Simulation summary

DFT-r2SCAN run on AlFe₃Zr₂ in P6₃/mmc finished: energy gain of noncollinear order over the lowest collinear state = 0.0 meV per magnetic atom, energy lowering due to spin noncollinearity with the structure frozen = 0.0 meV per magnetic atom, E(lowest coplanar or collinear) − E(noncoplanar) = 0.0 meV per magnetic atom, stabilisation energy of the lowest-energy order found (collinear or non-collinear) with respect to the candidate's own magnetic order = 0.0 meV per magnetic atom, net magnetic moment per magnetic atom with unconstrained spin directions = 0.00 Bohr magnetons, μ₀M (noncollinearity allowed) = 0.00 T
DFT-r2SCAN run on MnRuP in P-62m finished: energy gain of noncollinear order over the lowest collinear state = 3.3 meV per magnetic atom, energy lowering due to spin noncollinearity with the structure frozen = 0.0 meV per magnetic atom, E(lowest coplanar or collinear) − E(noncoplanar) = 0.0 meV per magnetic atom, stabilisation energy of the lowest-energy order found (collinear or non-collinear) with respect to the candidate's own magnetic order = 3.3 meV per magnetic atom, energy gain of the most stable spin configuration, collinear or otherwise, over ferromagnetic alignment = 3 meV per magnetic atom
DFT-r2SCAN run on antiperovskite Mn3CuN in Pm-3m finished: energy gain of noncollinear order over the lowest collinear state = 44.8 meV per magnetic atom, energy lowering due to spin noncollinearity with the structure frozen = 43.1 meV per magnetic atom, E(lowest coplanar or collinear) − E(noncoplanar) = 13.5 meV per magnetic atom, stabilisation energy of the lowest-energy order found (collinear or non-collinear) with respect to the candidate's own magnetic order = 44.8 meV per magnetic atom, angle between moments on the nearest non-collinearly aligned neighbours = 85 °, net magnetic moment per magnetic atom with unconstrained spin directions = 2.10 Bohr magnetons
DFT-r2SCAN run on Al₃FeMn₂ in P4/mmm finished: energy gain of noncollinear order over the lowest collinear state = 39.7 meV per magnetic atom, energy lowering due to spin noncollinearity with the structure frozen = 39.6 meV per magnetic atom, E(lowest coplanar or collinear) − E(noncoplanar) = 0.0 meV per magnetic atom, stabilisation energy of the lowest-energy order found (collinear or non-collinear) with respect to the candidate's own magnetic order = 39.7 meV per magnetic atom, angle between moments on the nearest non-collinearly aligned neighbours = 77 °, energy gain of the most stable spin configuration, collinear or otherwise, over ferromagnetic alignment = 80 meV per magnetic atom
r2SCAN+rVV10 run on EuGeZn in P6₃/mmc finished: energy gain of noncollinear order over the lowest collinear state = 0.0 meV per magnetic atom, energy lowering due to spin noncollinearity with the structure frozen = 0.0 meV per magnetic atom, E(lowest coplanar or collinear) − E(noncoplanar) = 0.0 meV per magnetic atom, stabilisation energy of the lowest-energy order found (collinear or non-collinear) with respect to the candidate's own magnetic order = 0.0 meV per magnetic atom, net magnetic moment per magnetic atom with unconstrained spin directions = 7.02 Bohr magnetons, μ₀M (noncollinearity allowed) = 1.22 T